{"formula": "V_O–N complex near the a-ZrO2/a-SiO2 interface", "case": "at a depth of 1.2 Å in amorphous ZrO2 from interface 1", "xc": "r2SCAN", "remark": "one site in one model; shallow levels aren't counted; the defect moves or rebonds away from this site; includes a wider rearrangement of the stack; a more oxidized form may be more stable", "stable charge with the Fermi level at the VBM of amorphous ZrO2 [e]": 5, "stable charge with the Fermi level at the CBM of amorphous ZrO2 [e]": -1}